Relaxed structures from a DFT study of these cases:
- interstitial F in ZrSi2 (Cmcm)
- a neutral Si vacancy in ZrSi2 (Cmcm); the lowest of the inequivalent Si sites
- F trapped at a vacancy of Si in ZrSi2 (Cmcm); the lowest of the inequivalent Si sites
- a neutral Zr vacancy in ZrSi2 (Cmcm)
- F trapped at a vacancy of Zr in ZrSi2 (Cmcm)
- F migration by the interstitial mechanism in ZrSi2 (Cmcm)

They can include metastable forms, forms that only their symmetry keeps from distorting, and reference structures, such as a clean host or a free molecule. Many lattices were held, and may come from another functional. Learned potentials proposed many of the starting structures, and made any amorphous part.

A supercell (1 F, 80 Si and 40 Zr atoms), relaxed in r2SCAN:
121
Lattice="-9.219 -7.4335 -7.3321 -9.219 -7.4335 7.3321 -9.219 7.4335 7.3321" pbc="T T T"
Si -11.055 -6.674 -4.575
Si -14.746 -8.202 -2.746
Si -11.061 -8.206 -2.748
Zr -12.91 -5.861 -2.743
Zr -9.22 -5.847 -2.75
Si -14.75 -3.724 -2.746
Si -11.073 -3.723 -2.748
Si -7.371 -3.714 -2.743
Si -14.733 -11.148 -0.916
Zr -16.576 -9.01 -0.916
Zr -12.9 -9.013 -0.916
Si -14.752 -6.672 -0.916
Si -11.061 -6.677 -0.916
Si -16.588 -3.707 -0.916
Si -12.909 -3.711 -0.916
Si -9.225 -3.704 -0.916
Si -5.532 -3.7 -0.916
Zr -14.747 -1.572 -0.916
Zr -11.068 -1.575 -0.916
Zr -7.383 -1.573 -0.916
Zr -3.69 -1.575 -0.916
Zr -18.419 -13.312 0.922
Si -16.572 -11.163 0.915
Si -18.421 -8.185 0.918
Si -14.746 -8.202 0.914
Si -11.061 -8.206 0.916
Zr -16.6 -5.853 0.913
Zr -12.91 -5.861 0.911
Zr -9.22 -5.847 0.917
Si -18.444 -3.718 0.912
Si -14.75 -3.724 0.914
Si -11.073 -3.723 0.916
Si -7.371 -3.714 0.911
Si -16.584 -0.777 0.922
Si -12.906 -0.765 0.926
Si -9.228 -0.774 0.925
Si -5.539 -0.776 0.921
Si -1.841 -0.785 0.921
Zr -20.287 -9.013 2.737
Zr -16.595 -9.014 2.746
Zr -12.907 -9.009 2.748
Si -14.771 -6.672 2.738
Si -11.055 -6.674 2.743
Si -12.902 -3.715 2.749
Si -9.186 -3.716 2.729
Si -5.526 -3.708 2.749
Zr -18.441 -1.578 2.748
Si -16.592 0.775 2.745
Si -12.906 0.808 2.738
Si -9.226 0.77 2.749
Si -18.405 -11.149 2.771
Si -14.745 -11.141 2.751
Si -18.445 -6.664 2.751
Si -20.274 -3.709 2.751
Si -16.589 -3.719 2.756
Zr -14.749 -1.574 2.763
Zr -11.068 -1.58 2.763
Zr -7.376 -1.58 2.754
Zr -3.688 -1.576 2.752
Si -5.551 0.762 2.762
Zr -12.919 -5.899 4.541
Si -14.834 -3.76 4.531
Si -10.974 -3.746 4.522
Si -22.125 -8.199 4.574
Si -18.447 -8.208 4.575
Si -14.758 -8.209 4.579
Si -11.06 -8.218 4.579
Zr -23.965 -5.861 4.587
Zr -20.284 -5.861 4.587
Zr -16.615 -5.883 4.577
Zr -9.2 -5.878 4.578
Si -22.124 -3.725 4.589
Si -18.451 -3.73 4.581
Si -7.353 -3.729 4.585
Si -9.202 -0.751 4.582
Si -16.626 -0.741 4.575
Si -12.91 -0.669 4.562
Zr -14.76 1.601 4.577
Zr -11.057 1.597 4.58
Zr -7.381 1.58 4.588
Si -12.908 3.717 4.577
Si -9.225 3.715 4.588
Si -25.803 -6.685 6.416
Si -22.125 -6.678 6.416
Si -18.448 -6.685 6.416
Si -14.763 -6.676 6.416
Si -11.065 -6.697 6.416
Si -12.407 -4.184 6.416
Si -20.285 -3.716 6.416
Si -16.567 -3.725 6.416
Si -9.14 -3.727 6.416
F -13.003 -2.579 6.418
Zr -18.44 -1.588 6.416
Zr -10.947 -1.574 6.416
Zr -14.909 -1.517 6.416
Si -16.613 0.78 6.416
Si -12.911 0.774 6.416
Si -9.217 0.762 6.416
Si -11.056 3.732 6.416
Zr -9.212 5.863 6.416
Zr -23.965 -5.861 8.245
Zr -20.284 -5.861 8.246
Si -22.124 -3.725 8.243
Zr -16.615 -5.883 8.255
Zr -12.919 -5.899 8.291
Si -14.834 -3.76 8.301
Si -18.451 -3.73 8.252
Si -10.975 -3.746 8.31
Si -16.626 -0.741 8.257
Si -12.91 -0.669 8.27
Zr -14.76 1.601 8.255
Zr -11.057 1.597 8.253
Si -12.908 3.717 8.255
Si -20.274 -3.709 10.081
Si -16.589 -3.719 10.076
Si -12.902 -3.715 10.083
Zr -18.441 -1.578 10.084
Zr -14.749 -1.574 10.069
Si -16.592 0.775 10.087
Si -12.906 0.808 10.094
Si -16.584 -0.777 11.91

A supercell (1 F, 80 Si and 40 Zr atoms), relaxed in r2SCAN:
121
Lattice="-9.219 -7.4335 -7.3321 -9.219 -7.4335 7.3321 -9.219 7.4335 7.3321" pbc="T T T"
Si -11.063 -6.678 -4.572
Si -14.763 -8.206 -2.748
Si -11.063 -8.214 -2.746
Zr -12.911 -5.871 -2.744
Zr -9.216 -5.871 -2.744
Si -14.743 -3.727 -2.742
Si -11.063 -3.738 -2.73
Si -7.384 -3.727 -2.742
Si -14.757 -11.142 -0.918
Zr -16.616 -9.011 -0.924
Zr -12.914 -9.011 -0.918
Si -14.762 -6.676 -0.917
Si -11.063 -6.678 -0.918
Si -16.604 -3.707 -0.918
Si -12.909 -3.719 -0.919
Si -9.218 -3.719 -0.919
Si -5.523 -3.707 -0.918
Zr -14.751 -1.58 -0.923
Zr -11.063 -1.577 -0.909
Zr -7.376 -1.58 -0.923
Zr -3.689 -1.576 -0.914
Zr -18.432 -13.308 0.941
Si -16.577 -11.162 0.95
Si -18.436 -8.181 0.93
Si -14.768 -8.217 0.909
Si -11.063 -8.214 0.911
Zr -16.601 -5.852 0.922
Zr -12.918 -5.884 0.899
Zr -9.209 -5.884 0.899
Si -18.436 -3.718 0.922
Si -14.741 -3.733 0.92
Si -7.386 -3.733 0.92
Si -16.587 -0.779 0.924
Si -5.54 -0.779 0.924
Si -1.844 -0.785 0.928
Si -12.928 -0.739 0.896
Si -9.198 -0.739 0.896
Si -11.063 -3.735 0.957
Zr -11.063 -1.477 2.607
Zr -12.914 -9.011 2.743
Si -14.768 -6.684 2.737
Si -11.063 -6.674 2.741
Si -12.979 -3.749 2.671
Si -9.148 -3.749 2.671
Si -12.913 0.815 2.722
Si -9.213 0.815 2.722
Si -18.439 -11.152 2.776
Si -14.746 -11.139 2.757
Zr -20.282 -9.005 2.774
Zr -16.604 -9.011 2.756
Si -18.436 -6.659 2.761
Si -20.282 -3.709 2.754
Si -16.599 -3.71 2.752
Si -5.528 -3.71 2.752
Zr -18.434 -1.578 2.754
Zr -14.735 -1.576 2.754
Zr -7.391 -1.576 2.754
Zr -3.693 -1.578 2.754
Si -16.588 0.757 2.753
Si -5.539 0.757 2.753
F -11.064 -2.614 4.463
Si -22.127 -8.196 4.59
Si -18.438 -8.196 4.59
Si -14.759 -8.212 4.582
Si -11.063 -8.219 4.572
Zr -23.966 -5.861 4.583
Zr -20.282 -5.855 4.586
Zr -16.598 -5.861 4.583
Zr -12.938 -5.899 4.572
Zr -9.189 -5.899 4.572
Si -22.129 -3.723 4.581
Si -18.436 -3.723 4.581
Si -14.749 -3.727 4.587
Si -7.378 -3.727 4.587
Si -16.582 -0.773 4.584
Si -12.924 -0.646 4.574
Si -9.202 -0.646 4.574
Zr -14.749 1.589 4.586
Zr -11.063 1.59 4.582
Zr -7.377 1.589 4.586
Si -12.905 3.717 4.586
Si -9.222 3.717 4.586
Si -11.063 -4.187 5.108
Si -25.808 -6.686 6.422
Si -14.757 -6.686 6.422
Si -11.063 -6.707 6.415
Si -22.132 -6.648 6.406
Si -18.433 -6.648 6.406
Si -20.282 -3.705 6.41
Si -16.589 -3.709 6.414
Zr -18.432 -1.577 6.414
Zr -14.73 -1.578 6.408
Si -16.583 0.757 6.415
Si -12.909 0.804 6.434
Si -9.218 0.804 6.434
Si -11.063 3.729 6.419
Zr -9.219 5.857 6.418
Si -12.965 -3.726 6.51
Si -9.162 -3.726 6.51
Zr -11.063 -1.545 6.519
Zr -23.974 -5.846 8.243
Zr -20.282 -5.835 8.231
Zr -16.59 -5.846 8.243
Si -22.133 -3.714 8.243
Si -18.431 -3.714 8.243
Si -16.577 -0.784 8.241
Zr -12.914 -5.875 8.273
Si -14.769 -3.729 8.282
Si -11.063 -3.737 8.327
Si -12.91 -0.748 8.262
Zr -14.744 1.581 8.255
Zr -11.063 1.582 8.26
Si -12.91 3.715 8.254
Si -20.282 -3.703 10.077
Si -16.6 -3.706 10.089
Si -12.906 -3.719 10.109
Zr -18.432 -1.578 10.075
Zr -14.742 -1.578 10.088
Si -16.578 0.749 10.069
Si -12.91 0.775 10.093
Si -16.587 -0.779 11.914

A supercell (1 F, 79 Si and 40 Zr atoms), relaxed in r2SCAN:
120
Lattice="-9.219 -7.4335 -7.3321 -9.219 -7.4335 7.3321 -9.219 7.4335 7.3321" pbc="T T T"
Si -11.085 -6.702 -4.606
Si -14.742 -8.216 -2.753
Si -11.064 -8.148 -2.769
Zr -9.238 -5.848 -2.753
Zr -12.901 -5.85 -2.742
Si -14.755 -3.723 -2.749
Si -11.067 -3.713 -2.746
Si -7.378 -3.72 -2.747
Zr -3.685 -1.577 -0.951
Si -14.754 -11.145 -0.913
Zr -16.592 -9.007 -0.919
Zr -12.896 -9.014 -0.925
Si -14.745 -6.68 -0.922
Si -11.063 -6.665 -0.901
Si -16.613 -3.721 -0.92
Si -12.915 -3.708 -0.913
Si -9.218 -3.703 -0.916
Si -5.52 -3.708 -0.92
Zr -14.775 -1.58 -0.913
Zr -11.068 -1.573 -0.911
Zr -7.359 -1.574 -0.908
Zr -18.429 -13.249 0.917
Si -16.605 -11.156 0.917
Si -18.437 -8.218 0.917
Si -14.743 -8.209 0.916
Si -11.06 -8.193 0.916
Zr -16.584 -5.892 0.917
Zr -12.91 -5.861 0.917
Zr -9.223 -5.856 0.917
Si -18.404 -3.822 0.918
Si -14.758 -3.729 0.917
Si -11.065 -3.72 0.917
Si -7.372 -3.724 0.917
Si -12.922 -0.769 0.917
Si -9.213 -0.766 0.917
Si -5.46 -0.758 0.916
Si -16.618 -0.748 0.917
Si -14.754 -11.145 2.746
Si -11.063 -6.665 2.734
Si -12.914 -3.709 2.748
Zr -18.492 -1.615 2.692
Zr -14.775 -1.581 2.748
Zr -11.068 -1.573 2.745
Zr -7.358 -1.574 2.741
Si -16.609 0.784 2.748
Si -9.216 0.764 2.749
Si -18.448 -11.138 2.754
Zr -20.29 -9 2.752
Zr -16.592 -9.007 2.752
Zr -12.896 -9.013 2.756
Si -18.435 -6.676 2.752
Si -14.745 -6.68 2.756
Si -20.296 -3.751 2.759
Si -16.611 -3.722 2.754
Si -9.218 -3.704 2.75
Si -5.519 -3.708 2.753
Zr -3.681 -1.578 2.779
Si -12.917 0.761 2.75
Si -5.526 0.769 2.757
Si -22.138 -8.212 4.585
Si -18.435 -8.211 4.587
Si -14.743 -8.217 4.585
Si -11.065 -8.149 4.601
Zr -23.978 -5.867 4.586
Zr -20.285 -5.876 4.588
Zr -16.592 -5.87 4.587
Zr -12.901 -5.852 4.577
Zr -9.239 -5.85 4.587
Si -22.13 -3.729 4.579
Si -18.442 -3.727 4.568
Si -14.754 -3.724 4.584
Si -11.067 -3.714 4.58
Si -7.378 -3.72 4.581
Si -16.615 -0.757 4.57
Si -12.919 -0.779 4.581
Si -9.216 -0.777 4.579
Zr -14.759 1.567 4.579
Zr -11.066 1.558 4.579
Zr -7.373 1.565 4.579
Si -12.912 3.705 4.586
Si -9.224 3.708 4.6
Si -25.828 -6.65 6.418
Si -22.136 -6.673 6.416
Si -18.435 -6.67 6.417
Si -14.745 -6.665 6.408
Si -11.085 -6.712 6.443
Si -20.282 -3.717 6.414
Si -16.596 -3.716 6.418
Si -12.907 -3.711 6.414
Si -9.229 -3.705 6.412
Zr -18.45 -1.578 6.393
Zr -14.76 -1.573 6.414
Zr -11.071 -1.566 6.414
Si -16.603 0.767 6.412
Si -12.92 0.76 6.413
Si -9.216 0.758 6.414
Si -11.078 3.685 6.409
Zr -9.278 5.821 6.481
Zr -23.978 -5.856 8.249
Zr -20.285 -5.867 8.249
Zr -16.582 -5.861 8.249
Zr -12.907 -5.853 8.249
Si -22.122 -3.728 8.248
Si -18.443 -3.725 8.249
Si -14.751 -3.723 8.25
Si -11.069 -3.717 8.249
Si -16.608 -0.761 8.249
Si -12.922 -0.784 8.249
Zr -11.073 1.536 8.249
Zr -14.758 1.571 8.249
Si -12.889 3.725 8.248
F -10.602 6.067 8.258
Si -20.282 -3.717 10.084
Si -16.597 -3.715 10.081
Si -12.907 -3.711 10.085
Zr -18.45 -1.578 10.105
Zr -14.761 -1.572 10.086
Si -16.604 0.766 10.087
Si -12.919 0.76 10.086
Si -16.618 -0.758 11.93

A supercell (1 F, 79 Si and 40 Zr atoms), relaxed in r2SCAN:
120
Lattice="-9.219 -7.4335 -7.3321 -9.219 -7.4335 7.3321 -9.219 7.4335 7.3321" pbc="T T T"
Si -11.071 -6.678 -4.592
Si -11.069 -8.207 -2.756
Zr -9.25 -5.884 -2.759
Si -7.443 -3.761 -2.811
Si -14.75 -3.713 -2.751
Si -11.07 -3.728 -2.756
Si -14.75 -8.19 -2.75
Zr -12.908 -5.86 -2.75
Si -14.75 -11.136 -0.916
Zr -16.59 -9.002 -0.916
Zr -12.911 -9.002 -0.916
Si -14.75 -6.663 -0.916
Si -11.071 -6.685 -0.916
Si -16.595 -3.711 -0.916
Si -12.906 -3.711 -0.916
Si -9.176 -3.735 -0.916
F -5.527 -2.807 -0.917
Zr -14.75 -1.572 -0.916
Zr -11.054 -1.587 -0.916
Zr -7.39 -1.621 -0.916
Zr -3.673 -1.621 -0.916
Zr -18.45 -13.291 0.904
Si -16.598 -11.155 0.907
Si -18.431 -8.208 0.925
Si -14.75 -8.19 0.918
Si -11.069 -8.208 0.924
Zr -16.593 -5.86 0.918
Zr -12.908 -5.86 0.918
Zr -9.25 -5.884 0.927
Si -18.431 -3.727 0.925
Si -14.75 -3.713 0.919
Si -11.07 -3.728 0.924
Si -16.599 -0.769 0.915
Si -12.902 -0.769 0.914
Si -9.209 -0.783 0.906
Si -1.854 -0.782 0.906
Si -5.531 -0.714 0.946
Si -7.443 -3.761 0.98
Zr -20.288 -9.005 2.748
Zr -16.59 -9.007 2.745
Zr -12.911 -9.007 2.745
Si -14.75 -6.638 2.742
Si -20.294 -3.72 2.735
Si -9.205 -3.72 2.735
Si -5.531 -3.704 2.725
Si -16.605 0.772 2.739
Si -12.895 0.772 2.738
Si -9.21 0.755 2.741
Si -18.424 -11.153 2.766
Si -14.75 -11.138 2.776
Si -18.43 -6.678 2.76
Si -11.071 -6.678 2.76
Si -16.598 -3.703 2.751
Si -12.903 -3.704 2.751
Zr -18.431 -1.571 2.752
Zr -14.75 -1.561 2.753
Zr -11.069 -1.571 2.752
Zr -7.371 -1.574 2.755
Zr -3.692 -1.573 2.755
Si -5.531 0.795 2.758
Zr -14.75 1.563 4.516
Si -12.838 3.672 4.519
Si -22.121 -8.203 4.586
Si -18.428 -8.216 4.594
Si -11.073 -8.216 4.594
Si -14.75 -8.148 4.554
Zr -23.969 -5.852 4.587
Zr -20.27 -5.857 4.596
Zr -9.231 -5.857 4.596
Zr -16.595 -5.846 4.585
Zr -12.905 -5.846 4.585
Si -22.122 -3.721 4.594
Si -18.428 -3.711 4.592
Si -14.75 -3.708 4.583
Si -11.073 -3.711 4.592
Si -7.379 -3.721 4.594
Si -9.213 -0.774 4.576
Si -16.593 -0.719 4.603
Si -12.908 -0.72 4.603
Zr -11.032 1.55 4.573
Zr -7.374 1.574 4.583
Si -9.212 3.706 4.576
Si -25.817 -6.67 6.416
Si -22.121 -6.67 6.416
Si -18.43 -6.679 6.416
Si -14.75 -6.692 6.416
Si -11.07 -6.678 6.416
Si -20.282 -3.701 6.416
Si -16.596 -3.699 6.416
Si -12.905 -3.699 6.416
Si -9.218 -3.701 6.416
Zr -18.44 -1.567 6.416
Zr -14.75 -1.557 6.416
Zr -11.06 -1.567 6.416
Si -9.21 0.748 6.416
Si -16.555 0.884 6.416
Si -12.945 0.883 6.416
Si -11.105 3.699 6.416
Zr -9.227 5.847 6.416
Zr -23.969 -5.852 8.246
Zr -20.269 -5.857 8.236
Zr -16.595 -5.846 8.248
Zr -12.905 -5.846 8.248
Si -22.122 -3.721 8.239
Si -18.428 -3.711 8.24
Si -14.75 -3.708 8.249
Si -11.073 -3.711 8.241
Si -16.592 -0.719 8.23
Si -12.908 -0.72 8.23
Zr -11.032 1.55 8.26
Zr -14.75 1.563 8.316
Si -12.838 3.672 8.314
Si -20.294 -3.72 10.097
Si -16.598 -3.703 10.081
Si -12.903 -3.703 10.081
Zr -18.431 -1.571 10.08
Zr -14.75 -1.561 10.079
Si -16.605 0.772 10.094
Si -12.895 0.772 10.094
Si -16.599 -0.769 11.918

A supercell (1 F, 79 Si and 40 Zr atoms), relaxed in r2SCAN:
120
Lattice="-9.219 -7.4335 -7.3321 -9.219 -7.4335 7.3321 -9.219 7.4335 7.3321" pbc="T T T"
Si -11.051 -6.659 -4.581
Zr -12.91 -5.865 -2.753
Si -11.078 -3.721 -2.753
Si -7.451 -3.682 -2.8
Si -14.75 -8.197 -2.741
Si -11.05 -8.191 -2.749
Zr -9.225 -5.857 -2.746
Si -14.75 -3.724 -2.749
Si -14.75 -11.132 -0.916
Zr -16.602 -9.001 -0.916
Zr -12.898 -9.001 -0.916
Si -14.75 -6.66 -0.916
Si -11.064 -6.665 -0.916
Si -16.589 -3.712 -0.916
Si -12.911 -3.712 -0.916
Si -9.189 -3.712 -0.916
Zr -14.75 -1.569 -0.916
Zr -11.072 -1.577 -0.916
Zr -7.448 -1.561 -0.916
Zr -3.613 -1.561 -0.916
Zr -18.434 -13.291 0.914
Si -16.598 -11.147 0.915
Si -18.45 -8.191 0.916
Si -14.75 -8.197 0.909
Si -11.05 -8.191 0.916
Zr -16.59 -5.865 0.921
Zr -12.91 -5.865 0.921
Zr -9.225 -5.857 0.914
Si -18.421 -3.721 0.921
Si -14.75 -3.724 0.917
Si -11.078 -3.721 0.921
Si -5.531 -0.872 0.898
Si -16.589 -0.753 0.921
Si -12.911 -0.753 0.921
Si -9.233 -0.763 0.925
Si -1.829 -0.764 0.925
Si -7.451 -3.683 0.968
Zr -20.297 -9.012 2.749
Zr -16.61 -8.985 2.725
Zr -12.89 -8.985 2.725
Si -18.449 -6.659 2.748
Si -11.051 -6.659 2.748
Si -20.296 -3.701 2.734
Si -16.595 -3.722 2.749
Si -12.905 -3.722 2.749
Si -9.204 -3.701 2.734
Si -5.531 -3.687 2.694
Zr -14.75 -1.585 2.744
Si -5.531 0.734 2.733
Si -18.422 -11.135 2.766
Si -14.75 -11.12 2.806
Si -14.75 -6.699 2.767
Zr -18.421 -1.578 2.751
Zr -11.078 -1.578 2.751
Zr -7.391 -1.552 2.775
Zr -3.671 -1.552 2.775
Si -16.58 0.786 2.762
Si -12.92 0.786 2.762
Si -9.229 0.774 2.751
Si -12.83 3.751 4.532
Si -14.75 -8.306 4.602
Si -22.13 -8.187 4.579
Si -18.452 -8.197 4.575
Si -11.048 -8.197 4.575
Zr -20.284 -5.857 4.586
Zr -16.592 -5.876 4.585
Zr -12.908 -5.876 4.585
Zr -9.215 -5.858 4.586
Zr -23.969 -5.842 4.568
Si -22.121 -3.714 4.584
Si -18.428 -3.728 4.588
Si -14.75 -3.735 4.583
Si -11.072 -3.728 4.588
Si -7.379 -3.714 4.584
Si -16.589 -0.78 4.569
Si -12.911 -0.78 4.569
Si -9.231 -0.758 4.583
Zr -14.749 1.602 4.604
Zr -11.056 1.576 4.586
Zr -7.37 1.569 4.579
Si -9.202 3.713 4.579
Si -25.806 -6.665 6.416
Si -22.132 -6.665 6.416
Si -18.439 -6.683 6.416
Si -14.75 -6.729 6.416
Si -11.061 -6.683 6.416
Si -20.288 -3.712 6.416
Si -16.595 -3.725 6.416
Si -12.905 -3.725 6.416
Si -9.212 -3.712 6.416
Zr -18.432 -1.586 6.416
Zr -14.75 -1.586 6.416
Zr -11.068 -1.586 6.416
Si -16.63 0.698 6.416
Si -12.869 0.697 6.415
Si -9.216 0.768 6.416
F -14.75 2.868 6.419
Si -11.092 3.722 6.416
Zr -9.208 5.857 6.416
Zr -20.284 -5.858 8.246
Zr -16.592 -5.876 8.247
Zr -12.908 -5.876 8.247
Si -22.122 -3.714 8.247
Si -18.428 -3.728 8.244
Si -14.75 -3.735 8.249
Si -11.072 -3.728 8.244
Zr -14.75 1.602 8.227
Zr -11.056 1.576 8.246
Zr -23.969 -5.842 8.264
Si -16.589 -0.78 8.263
Si -12.911 -0.78 8.263
Si -12.829 3.751 8.3
Si -20.297 -3.701 10.098
Si -16.595 -3.722 10.083
Si -12.905 -3.722 10.083
Zr -18.421 -1.578 10.081
Zr -14.75 -1.585 10.088
Si -16.58 0.786 10.069
Si -12.919 0.786 10.069
Si -16.589 -0.753 11.911

A supercell (1 F, 80 Si and 39 Zr atoms), relaxed in r2SCAN:
120
Lattice="-9.219 -7.4335 -7.3321 -9.219 -7.4335 7.3321 -9.219 7.4335 7.3321" pbc="T T T"
Si -11.04 -6.694 -4.6
Si -14.748 -8.165 -2.766
Zr -12.92 -5.874 -2.778
Si -14.748 -3.729 -2.76
Si -11.068 -3.726 -2.754
Si -11.058 -8.19 -2.748
Zr -9.219 -5.857 -2.749
Si -7.379 -3.714 -2.745
Si -14.751 -11.15 -0.916
Zr -16.585 -9.005 -0.926
Zr -12.911 -9.009 -0.923
Si -14.746 -6.661 -0.916
Si -11.067 -6.653 -0.922
Si -16.604 -3.717 -0.923
Si -12.906 -3.716 -0.922
Si -9.209 -3.711 -0.916
Si -5.525 -3.703 -0.892
Zr -14.755 -1.576 -0.916
Zr -11.047 -1.575 -0.91
Zr -7.354 -1.569 -0.924
F -3.712 -1.487 -0.875
Si -4.858 -1.344 0.341
Zr -18.42 -13.281 0.909
Si -16.588 -11.155 0.924
Si -18.431 -8.202 0.915
Si -14.751 -8.188 0.909
Si -11.063 -8.188 0.91
Zr -16.591 -5.862 0.913
Zr -12.905 -5.865 0.924
Zr -9.226 -5.866 0.918
Si -18.438 -3.724 0.909
Si -14.748 -3.724 0.918
Si -11.064 -3.726 0.92
Si -7.385 -3.725 0.915
Si -16.603 -0.762 0.918
Si -12.902 -0.769 0.919
Si -9.172 -0.758 0.917
Si -1.912 -0.787 0.882
Si -5.544 0.576 2.613
Si -14.745 -11.147 2.749
Zr -20.276 -9.004 2.749
Zr -16.583 -8.994 2.749
Zr -12.912 -9.005 2.728
Si -18.432 -6.659 2.748
Si -16.602 -3.713 2.746
Si -9.209 -3.709 2.749
Zr -18.443 -1.565 2.748
Zr -14.751 -1.573 2.746
Zr -11.052 -1.572 2.743
Zr -7.36 -1.576 2.747
Si -12.905 0.781 2.749
Si -18.429 -11.142 2.752
Si -14.767 -6.686 2.757
Si -11.05 -6.712 2.782
Si -20.284 -3.714 2.755
Si -12.904 -3.718 2.761
Si -5.535 -3.726 2.769
Zr -3.685 -1.581 2.757
Si -16.591 0.774 2.752
Si -9.22 0.768 2.758
Si -11.171 -8.264 4.641
Si -22.121 -8.21 4.583
Si -18.424 -8.199 4.58
Si -14.671 -8.193 4.607
Zr -23.971 -5.871 4.589
Zr -20.278 -5.865 4.584
Zr -16.598 -5.857 4.597
Zr -12.918 -5.86 4.576
Zr -9.206 -5.852 4.589
Si -22.123 -3.734 4.587
Si -18.435 -3.724 4.576
Si -14.755 -3.721 4.591
Si -11.06 -3.722 4.587
Si -7.376 -3.723 4.574
Si -16.596 -0.771 4.58
Si -12.904 -0.759 4.579
Si -9.206 -0.787 4.575
Zr -14.748 1.576 4.583
Zr -11.063 1.575 4.586
Zr -7.354 1.56 4.568
Si -9.215 3.706 4.59
Si -12.905 3.756 4.615
Si -25.813 -6.666 6.415
Si -22.122 -6.675 6.415
Si -18.439 -6.667 6.41
Si -11.065 -6.695 6.409
Si -20.277 -3.715 6.417
Si -16.593 -3.703 6.417
Si -12.91 -3.711 6.416
Si -9.214 -3.705 6.417
Zr -18.439 -1.568 6.414
Zr -14.753 -1.563 6.416
Zr -11.057 -1.565 6.413
Si -16.598 0.767 6.418
Si -12.905 0.779 6.417
Si -9.207 0.772 6.404
Si -11.094 3.75 6.418
Zr -9.224 5.866 6.417
Si -14.767 -6.752 6.49
Zr -23.971 -5.867 8.245
Zr -20.275 -5.867 8.245
Zr -16.623 -5.836 8.247
Si -14.754 -3.717 8.244
Si -11.062 -3.723 8.241
Si -12.904 -0.766 8.25
Zr -11.054 1.566 8.245
Zr -12.892 -5.852 8.258
Si -22.125 -3.731 8.251
Si -18.438 -3.722 8.259
Si -16.603 -0.782 8.254
Zr -14.756 1.57 8.255
Si -12.916 3.705 8.251
Si -20.289 -3.718 10.08
Si -16.598 -3.713 10.089
Si -12.912 -3.719 10.07
Zr -18.451 -1.564 10.089
Zr -14.752 -1.568 10.085
Si -16.597 0.768 10.081
Si -12.902 0.769 10.084
Si -16.605 -0.767 11.915
